Computed values

When a Mnᵢ⁰ center in NaMnBi (P4/nmm) (24 atoms per supercell, pure elements as reference) is calculated with mBEEF (remark: doubtful: it includes the strain energy of another functional's geometry), the defect formation energy is 2.19 eV.

When an Oᵢ⁰ center in Sc₆AsP₂Sb₃ (C2/m) (36 atoms per supercell, pure elements as reference) is calculated with BEEF-vdW (remark: doubtful: it includes the strain energy of another functional's geometry), the defect formation energy is -1.87 eV.

When a V_At⁰ center (2-fold site) in HfAt₄ (P-1) (in the hafnium-rich limit, using a cell of 30 atoms) is calculated with r2SCAN+D3(BJ), the defect formation energy is 1.69 eV.

When a Heᵢ⁰ center in Sc₅Cu₂ (C2/c) (in the scandium-rich limit, using a cell of 28 atoms) is calculated with r2SCAN, the defect formation energy is 1.66 eV.